{"formula": "ErS/SiGe (110) Schottky junction", "xc": "r2SCAN with HSE06 band edges", "remark": "this method failed its lab check; 4f levels left out", "electron barrier [eV]": 0.89, "hole barrier [eV]": 0.15}
{"formula": "rhombohedral Ga7Te10 (01-12)/tetragonal LaOF (100) stack", "xc": "r2SCAN+rVV10", "work of separation [J/m²]": 0.58, "shortest distance across [Å]": 1.80, "interface dipole [eV]": 1.65}
{"formula": "inverse perovskite Ti3InN (110)/tetragonal CuGaSe2 (101)", "xc": "r2SCAN+rVV10 with HSE06 band edges", "remark": "this method failed a lab check: a barrier's change between two metals on one substrate", "electron barrier [eV]": 0.29, "hole barrier [eV]": 1.07}
{"formula": "B1 LiH (100) on orthorhombic perovskite BaTiO3 (100)", "xc": "r2SCAN+rVV10 with HSE06 band edges", "valence offset (film less substrate) [eV]": 1.89, "conduction offset (film less substrate) [eV]": 2.33}
{"formula": "ZrN/CdTe (001) Schottky junction", "xc": "r²SCAN", "interface energy [J/m²]": 1.04}
{"formula": "PdSi on Si(110), with segregated Au", "xc": "r2SCAN with HSE06 band edges", "remark": "this method failed its lab check", "electron barrier [eV]": 0.65, "hole barrier [eV]": 0.47}
{"formula": "face-centered cubic Pt (111)/monoclinic ScAl3N4 (010) [wurtzite (11-20)] stack", "xc": "r2SCAN+rVV10", "shortest distance across [Å]": 2.02, "interface dipole [eV]": 1.80}
{"formula": "ZrPt3/AlAs (110) Schottky junction", "xc": "r2SCAN with HSE06 band edges", "remark": "this method failed its lab check", "electron barrier [eV]": 0.68, "hole barrier [eV]": 1.31}
{"formula": "cubic LiZn (111)/polar orthorhombic ZrO2 (100) stack", "xc": "r2SCAN+rVV10", "remark": "this method failed a lab check: work of separation", "work of separation [J/m²]": 1.03}
{"formula": "Pd3B/AlN (0001) Schottky junction", "xc": "r2SCAN with HSE06 band edges", "remark": "this method failed its lab check", "electron barrier [eV]": 2.79, "hole barrier [eV]": 2.82}
{"formula": "interface between amorphous HfSiO4 and SiGe", "xc": "dielectric-dependent PBE0", "remark": "a learned potential made the glass; this method failed its lab check", "calculated insulator gap [eV]": 7.560}
{"formula": "VZr on an amorphous HfO2 substrate", "xc": "r²SCAN", "remark": "a learned potential made the glass; this method failed a lab check: effective work function on HfO₂", "effective work function [eV]": 3.498}
{"formula": "CaF2-type NiSi2 (111)/rhombohedral KNdTe2 (10-14)", "xc": "r2SCAN+rVV10 with HSE06 band edges", "remark": "this method failed a lab check: a barrier's change between two metals on one substrate; 4f levels left out", "electron barrier [eV]": 0.88, "hole barrier [eV]": 0.71}
{"formula": "P63mc CuI(10-10) on I4/m Ga2Te5(100)", "xc": "r2SCAN+rVV10 with HSE06 band edges", "valence offset (film less substrate) [eV]": 0.65, "conduction offset (film less substrate) [eV]": 1.75}
{"formula": "amorphous TbYO3 on GaN", "xc": "r2SCAN with hybrid band edges", "remark": "a learned potential made the glass; this method failed a lab check: barrier for electrons; 4f levels left out", "electron barrier [eV]": 1.404}
{"formula": "hexagonal AgCoO2 (0001)/monoclinic Nb2O5 (100) stack", "xc": "r2SCAN+rVV10", "work of separation [J/m²]": 1.05, "shortest distance across [Å]": 2.11, "interface dipole [eV]": -0.76}
{"formula": "monolayer antimonene on a graphite electrode", "xc": "r2SCAN+rVV10", "unrelaxed work of separation [J/m²]": 0.250, "spacing [Å]": 3.683, "work function of the contact [eV]": 4.310, "change of vacuum level on adding the sheet [eV]": 0.326}
{"formula": "crystalline Ni3Tc on an amorphous HfO2 substrate", "xc": "r²SCAN", "remark": "a learned potential made the glass", "work function of the parted electrode [eV]": 4.825, "unrelaxed work of separation [J/m²]": 1.662}
{"formula": "Hf5Ge3/AlGaAs2 (110) Schottky junction", "xc": "r²SCAN", "interface energy [J/m²]": 0.33}
{"formula": "tetragonal LuVO4 (110) on tetragonal TeO2 (101)", "xc": "r2SCAN+rVV10 with HSE06 band edges", "valence offset (film less substrate) [eV]": -1.41, "conduction offset (film less substrate) [eV]": -1.12}
{"formula": "Al0.4375Ga0.5625As0.8125P0.1875/GaAs heterojunction, (110) orientation, at the in-plane lattice constant of GaAs", "xc": "HSE06 + spin-orbit coupling", "electron barrier from the first layer into the second [eV]": -0.320, "hole barrier from the first layer into the second [eV]": -0.324, "calculated first layer's gap [eV]": 1.948, "calculated second layer's gap [eV]": 1.304}
{"formula": "F-43m GaAs(110) on P21/m In6S7(100)", "xc": "r2SCAN+rVV10 with HSE06 band edges", "valence offset (film less substrate) [eV]": -0.26, "conduction offset (film less substrate) [eV]": 0.34}
{"formula": "monolayer PtSeS stacked on monolayer SnS", "xc": "r2SCAN+rVV10 with HSE06 band edges", "electron barrier from the lower sheet into the upper [eV]": -1.135}
{"formula": "Au3Cu/AlP (110) Schottky junction", "xc": "r²SCAN", "interface energy [J/m²]": 0.57}